Calculated properties

r²SCAN+D3(BJ) gives a two-dimensional structure of SnZrS4 [P2/m] (3L) a mean NN distance of 2.554 Å, a geometric thickness (center to center of the outermost atoms) of 14.77 Å and an average layer-to-layer distance of 5.925 Å.

GGA-PBEsol predicts that the (11-20) facet of NiPtCo [P3m1] (film thickness 5.2 Å) has a mean NN distance of 2.383 Å, a vertical distance between the film's topmost and bottommost nuclei of 4.012 Å and a shortest interatomic distance d_min of 2.303 Å.

GGA-PBEsol predicts that the (11-20) facet of ordered Sc0.5In0.5N [P3m1] (film thickness 5.3 Å) has a mean NN distance of 2.049 Å, a vertical distance between the film's topmost and bottommost nuclei of 3.584 Å and a shortest interatomic distance d_min of 2.002 Å.

GGA-PBE gives a two-dimensional structure of Sc3Sb2AsSe3Te6 a mean NN distance of 2.837 Å, a geometric thickness (center to center of the outermost atoms) of 6.841 Å, a cell length a of 7.094 Å, an average distance from Sb to its 6 nearest neighbors of 2.995 Å and an average distance from As to its 6 nearest neighbors of 2.932 Å.

GGA-PBE gives the (100) facet of ordered W0.6Mo0.4 [C2/m] (film thickness 6.5 Å) a mean NN distance of 2.617 Å, a vertical distance between the film's topmost and bottommost nuclei of 4.869 Å and a shortest interatomic distance d_min of 2.590 Å.

PBE+D3(BJ) gives a sheet of ReWS4 [Pm] (1 layer) a mean NN distance of 2.395 Å, a geometric thickness (center to center of the outermost atoms) of 3.300 Å, a cell length a of 3.116 Å and a unit cell dimension b of 5.496 Å.

PBE+D3(BJ) predicts that a two-dimensional structure of InAsS4 [P2/m] (2L) has a mean NN distance of 2.450 Å, a geometric thickness (center to center of the outermost atoms) of 8.463 Å and an average layer-to-layer distance of 5.544 Å.

GGA-PBEsol gives the (100) surface of Ag2NiSn [P4/nmm] (8.4 Å film) a mean NN distance of 2.631 Å, a vertical distance between the film's topmost and bottommost nuclei of 6.739 Å and a shortest interatomic distance d_min of 2.505 Å.

DFT-LDA predicts that the (11-20) facet of silicon carbide [R-3m] (film thickness 9.2 Å) has a mean NN distance of 1.678 Å, a vertical distance between the film's topmost and bottommost nuclei of 7.678 Å and a shortest interatomic distance d_min of 1.350 Å.

GGA-PBE predicts that the (110) facet of ordered Sc0.25Ga0.25Al0.5N [P4mm] (film thickness 6.4 Å) has a mean NN distance of 2.021 Å, a vertical distance between the film's topmost and bottommost nuclei of 4.503 Å and a shortest interatomic distance d_min of 1.948 Å.

GGA-PBEsol gives the (001) facet of ordered Al0.5Ga0.5P [Pmmn] (film thickness 21.6 Å) a mean NN distance of 2.491 Å, a vertical distance between the film's topmost and bottommost nuclei of 19.86 Å and a shortest interatomic distance d_min of 2.453 Å.

GGA-PBE gives the (100) facet of WGeSi [I4mm] (film thickness 8.2 Å) a mean NN distance of 2.597 Å, a vertical distance between the film's topmost and bottommost nuclei of 6.785 Å and a shortest interatomic distance d_min of 2.519 Å.

GGA-PBEsol gives a (001) film of Na3PS4 (about 14 Å thick (on the ordered crystal's own axes), with Se for the outermost S) a mean NN distance of 2.366 Å, a geometric thickness (center to center of the outermost atoms) of 13.20 Å and a nearest-neighbor distance between a substituted site and the rest of the film of 2.215 Å.

GGA-PBE gives the (100) facet of AlGa2NAs2 [I-4m2] (film thickness 5.7 Å) a mean NN distance of 2.214 Å, a vertical distance between the film's topmost and bottommost nuclei of 4.605 Å and a shortest interatomic distance d_min of 1.959 Å.

GGA-PBE gives the (11-20) facet of CuPt-ordered GaP0.5As0.5 (film thickness 6.0 Å) a mean NN distance of 2.394 Å, a vertical distance between the film's topmost and bottommost nuclei of 4.564 Å and a shortest interatomic distance d_min of 2.345 Å.

GGA-PBEsol gives the (11-20) surface of Al2PAs [R3m] (5.9 Å film) a mean NN distance of 2.372 Å, a vertical distance between the film's topmost and bottommost nuclei of 4.494 Å and a shortest interatomic distance d_min of 2.327 Å.

rev-vdW-DF2 predicts that a two-dimensional structure of orthorhombic germanium selenide (1L) has a mean NN distance of 2.544 Å, a geometric thickness (center to center of the outermost atoms) of 2.586 Å, a cell length a of 3.953 Å and a unit cell dimension b of 4.257 Å.

GGA-PBE gives the (11-20) facet of ordered CdSe0.5Te0.5 [R3m] (film thickness 4.5 Å) a mean NN distance of 2.655 Å, a vertical distance between the film's topmost and bottommost nuclei of 2.989 Å and a shortest interatomic distance d_min of 2.603 Å.

r2SCAN meta-GGA gives the (100) facet of Mg2Ge3O8 [C2/m] (film thickness 9.7 Å) a mean NN distance of 1.883 Å, a vertical distance between the film's topmost and bottommost nuclei of 7.889 Å and a shortest interatomic distance d_min of 1.854 Å.

GGA-PBE predicts that the (101) surface of MgIn [P4/mmm] (13.1 Å film) has a mean NN distance of 3.173 Å, a vertical distance between the film's topmost and bottommost nuclei of 10.59 Å and a shortest interatomic distance d_min of 3.160 Å.

GGA-PBEsol gives the (11-20) facet of aluminum monoxycarbide [P-6m2] (film thickness 8.6 Å) a mean NN distance of 1.935 Å, a vertical distance between the film's topmost and bottommost nuclei of 7.161 Å and a shortest interatomic distance d_min of 1.886 Å.

GGA-PBE gives the (110) surface of KI [Pm-3m] (9.2 Å film) a mean NN distance of 3.703 Å, a vertical distance between the film's topmost and bottommost nuclei of 6.193 Å and a shortest interatomic distance d_min of 3.651 Å.

DFT-LDA gives the (001) surface of C49 TiSi2 [Cmcm] (10.6 Å film) a mean NN distance of 2.445 Å, a vertical distance between the film's topmost and bottommost nuclei of 9.043 Å and a shortest interatomic distance d_min of 2.347 Å.

GGA-PBE gives the (11-20) facet of MnCuSe2 [R-3m] (film thickness 3.7 Å) a mean NN distance of 2.326 Å, a vertical distance between the film's topmost and bottommost nuclei of 3.245 Å and a shortest interatomic distance d_min of 2.287 Å.

GGA-PBEsol predicts that the (11-20) facet of ZrHfCO [R3m] (film thickness 9.7 Å) has a mean NN distance of 2.196 Å, a vertical distance between the film's topmost and bottommost nuclei of 8.115 Å and a shortest interatomic distance d_min of 2.137 Å.

GGA-PBE gives the (11-20) facet of ordered Ga0.6Al0.4P [R3m] (film thickness 7.8 Å) a mean NN distance of 2.353 Å, a vertical distance between the film's topmost and bottommost nuclei of 6.275 Å and a shortest interatomic distance d_min of 2.340 Å.

GGA-PBEsol predicts that the (100) facet of Hf2N2O [C2/m] (film thickness 4.4 Å) has a mean NN distance of 2.033 Å, a vertical distance between the film's topmost and bottommost nuclei of 3.538 Å and a shortest interatomic distance d_min of 2.020 Å.

GGA-PBE gives the (100) facet of PbZnCu2S4 [I-4] (film thickness 5.5 Å) a mean NN distance of 2.294 Å, a vertical distance between the film's topmost and bottommost nuclei of 4.987 Å and a shortest interatomic distance d_min of 2.163 Å.

GGA-PBEsol gives the (100) surface of CoPdSi2 [P21] (9.2 Å film) a mean NN distance of 2.354 Å, a vertical distance between the film's topmost and bottommost nuclei of 7.617 Å and a shortest interatomic distance d_min of 2.284 Å.

GGA-PBEsol gives the (11-20) facet of ordered In0.2Ga0.8As [R3m] (film thickness 6.1 Å) a mean NN distance of 2.461 Å, a vertical distance between the film's topmost and bottommost nuclei of 4.866 Å and a shortest interatomic distance d_min of 2.425 Å.

GGA-PBEsol predicts that a slab model of the (110) surface of NiHfSi (thickness: approx. 10 Å, indexing: ordered cell, substitution: Sc for outermost Hf) has a mean NN distance of 2.392 Å, a geometric thickness (center to center of the outermost atoms) of 8.231 Å and a nearest-neighbor distance between a substituted site and the rest of the film of 2.415 Å.

GGA-PBEsol predicts that the (10-10) surface of Ti2CN [R-3m] (5.2 Å film) has a mean NN distance of 1.945 Å, a vertical distance between the film's topmost and bottommost nuclei of 4.171 Å and a shortest interatomic distance d_min of 1.917 Å.